Ga4CoRh2La [R-3m], neutral rhodium vacancy (VRh), calculated in a cell of 32 atoms by DFT (r2SCAN) -> average outward displacement of the defect's nearest neighbors -0.077 Å, largest host-atom relaxation distance 0.197 Å